Calculated properties

We ran WC on tetragonal Mg3LiAg2 in P4/mmm, No. 123 and found that its density of states within about 0.2 eV of the Fermi level is 0.325 states/eV per atom.
We ran DFT (PBEsol) on orthorhombic WPt2Co in Cmcm, No. 63 (at 6 GPa) and found that its density of states within about 0.2 eV of the Fermi level is 0.892 states/eV per atom, its spin polarisation near the Fermi level is -31.65 %, its largest spin moment on one atom is 0.380 μB, its magnetocrystalline anisotropy (positive for an easy axis) is -0.057 meV/atom, its magnetocrystalline anisotropy per volume (positive for an easy axis) is -0.668 MJ/m³ and its orbital moment of the most magnetic element is 0.012 μB.
We ran SOGGA on Zn5S2Se2Te in C2/m and found that its density of states within about 0.2 eV of the Fermi level is 0.107 states/eV per atom.
When NbGaF3 in Pm-3m is calculated with r2SCAN-L, the density of states within about 0.2 eV of the Fermi level is 1.319 states/eV per atom.
When rhombohedral CdAu4As2 in R-3m, No. 166 is calculated with DFT-LDA, the density of states within about 0.2 eV of the Fermi level is 0.314 states/eV per atom.
When Ta2Cr in I4/mmm (+1% uniaxial strain along [110]) is calculated with r2SCAN meta-GGA, the density of states within about 0.2 eV of the Fermi level is 1.099 states/eV per atom, the mean Fermi velocity is 3.864 10⁵ m/s, the energy relative to the unstrained cell is 0.410 meV/atom and the uniaxial stress, positive in tension is 0.751 GPa.
When orthorhombic BaAg2MnS4 in I222, No. 23 is calculated with DFT (PBEsol), the density of states within about 0.2 eV of the Fermi level is 0.372 states/eV per atom, the spin polarisation near the Fermi level is 86.34 % and the largest spin moment on one atom is 2.852 μB.
We ran r2SCAN meta-GGA on orthorhombic Ta3NbW2Ag2 in Pmm2, No. 25 (at 12 GPa) and found that its density of states within about 0.2 eV of the Fermi level is 0.769 states/eV per atom.
We ran HSE06 hybrid DFT on MnFeHfGa2 in I-4m2 and found that its density of states within about 0.2 eV of the Fermi level is 0.445 states/eV per atom, its spin polarisation near the Fermi level is -11.08 % and its largest spin moment on one atom is 4.020 μB.
When tetragonal Ni6InSb in P4/mmm, No. 123 is calculated with PBEsol+SOC, the density of states within about 0.2 eV of the Fermi level is 0.711 states/eV per atom.
We ran N12 on tetragonal HfZr4C4O in I4/mmm, No. 139 and found that its density of states within about 0.2 eV of the Fermi level is 0.189 states/eV per atom.
When tetragonal Mo2Au in I4/mmm, No. 139 (using the Ta2Au cell parameters) is calculated with DFT (PBEsol), the density of states within about 0.2 eV of the Fermi level is 1.033 states/eV per atom and the mean Fermi velocity is 3.881 10⁵ m/s.
When orthorhombic WNb in Cmme, No. 67 is calculated with DFT (PBEsol), the density of states within about 0.2 eV of the Fermi level is 0.625 states/eV per atom and the mean Fermi velocity is 6.206 10⁵ m/s.
When Ge3S2Te4 in P3m1 (+0.5% biaxial strain in the (0001) plane) is calculated with MVS, the density of states within about 0.2 eV of the Fermi level is 0.455 states/eV per atom.
We ran DFT (PBEsol) on orthorhombic Co2PtNi in Amm2, No. 38 (remark: doubtful: the average over energy may be far from the value at the Fermi level itself, and can even change the other way) and found that its density of states within about 0.2 eV of the Fermi level is 0.977 states/eV per atom and its spin polarisation near the Fermi level is -67.57 %.
We ran WC on orthorhombic Hf4TiW in Amm2, No. 38 and found that its density of states within about 0.2 eV of the Fermi level is 1.250 states/eV per atom.
We ran DFT-LDA on W2AgTe4 in P3m1 and found that its density of states within about 0.2 eV of the Fermi level is 0.203 states/eV per atom.
We ran rMS-RPBEl on hexagonal CoPtCu6 in P-6m2, No. 187 and found that its density of states within about 0.2 eV of the Fermi level is 0.521 states/eV per atom, its spin polarisation near the Fermi level is -34.92 % and its largest spin moment on one atom is 1.868 μB.
We ran MS-PBEl on orthorhombic Mg3Sn5 in Pmmm, No. 47 (remark: doubtful) and found that its density of states within about 0.2 eV of the Fermi level is 0.458 states/eV per atom.
We ran LDA (VWN) on δ-AuSn in P63/mmc, No. 194 ((0001) in-plane biaxial strain of +1%) and found that its density of states within about 0.2 eV of the Fermi level is 0.334 states/eV per atom and its mean Fermi velocity is 11.44 10⁵ m/s.
When orthorhombic Pt3Ag5 in Cmmm, No. 65 (sheared by +4.5% between the [100] and [010] axes) is calculated with r2SCAN meta-GGA, the density of states within about 0.2 eV of the Fermi level is 0.417 states/eV per atom, the energy relative to the unstrained cell is 5.795 meV/atom and the shear stress is 2.546 GPa.
When tetragonal ScFe2CoC in P4/mmm, No. 123 is calculated with r2SCAN+rVV10, the density of states within about 0.2 eV of the Fermi level is 0.903 states/eV per atom, the spin polarisation near the Fermi level is -45.03 % and the largest spin moment on one atom is 2.281 μB.
When rhombohedral Fe6AlSi in R-3m, No. 166 is calculated with r2SCAN meta-GGA, the density of states within about 0.2 eV of the Fermi level is 0.852 states/eV per atom, the spin polarisation near the Fermi level is -55.18 % and the largest spin moment on one atom is 2.579 μB.
When orthorhombic VB4 in Immm, No. 71 is calculated with TM, the density of states within about 0.2 eV of the Fermi level is 0.306 states/eV per atom.
We ran r2SCAN meta-GGA on orthorhombic HfGaB4 in Immm, No. 71 and found that its density of states within about 0.2 eV of the Fermi level is 0.179 states/eV per atom.
We ran DFT (PBEsol) on CrCo2Ge in Fm-3m (-1.5% biaxial strain in the (110) plane) and found that its density of states within about 0.2 eV of the Fermi level is 0.602 states/eV per atom, its mean Fermi velocity is 1.915 10⁵ m/s, its spin polarisation near the Fermi level is 96.70 %, its largest spin moment on one atom is 2.075 μB, its magnetocrystalline anisotropy (positive for an easy axis) is 0.001 meV/atom and its magnetocrystalline anisotropy per volume (positive for an easy axis) is 0.009 MJ/m³.
We ran AM05 on hexagonal HfPdP in P-62m, No. 189 and found that its density of states within about 0.2 eV of the Fermi level is 0.570 states/eV per atom.
We ran r2SCAN meta-GGA on rhombohedral Mo3TaC2N2 in R-3m, No. 166 (using the Zr3TaC2N2 cell parameters) and found that its density of states within about 0.2 eV of the Fermi level is 0.772 states/eV per atom.
We ran HSE06 hybrid DFT on cubic Re3Pt in Pm-3m, No. 221 and found that its density of states within about 0.2 eV of the Fermi level is 0.503 states/eV per atom and its mean Fermi velocity is 6.923 10⁵ m/s.
When monoclinic Rb4IrS4 in C2/m, No. 12 is calculated with vdW-DF-cx (remark: not the ground state), the density of states within about 0.2 eV of the Fermi level is 0.546 states/eV per atom, the spin polarisation near the Fermi level is -60.00 % and the largest spin moment on one atom is 1.128 μB.
When hexagonal Ti2TaCu6 in P6/mmm, No. 191 is calculated with LAK, the density of states within about 0.2 eV of the Fermi level is 0.442 states/eV per atom.
We ran HSE06 hybrid DFT on Ni3B2 in P4/mbm (at 6 GPa) and found that its density of states within about 0.2 eV of the Fermi level is 0.347 states/eV per atom.